a mean-field microkinetic model on optB88-vdW//rev-vdW-DF2 (worse than guessing on published processes) gives Ir growth on Ir(111) by thermal ALD with alternating pulses of Ir(Cp)(COD) and O2 (doses: 10 Pa for 2 s then 100 Pa for 10 s, with 5 s purges, cod: 1,5-cyclooctadiene) (remark: this model missed its lab check; the model has no sink for the precursor's carbon, so any that stays limits growth; etching, with solid C favoured; that may be false, as this functional puts deposition too far uphill; the outcome rests on a by-product's vapour pressure, which is very unsure; the cycles swing, perhaps falsely, and their mean is taken; etching may be this functional's error) a net number of Ir atoms deposited per unit area per cycle at 400 °C of -2.0 atoms/nm².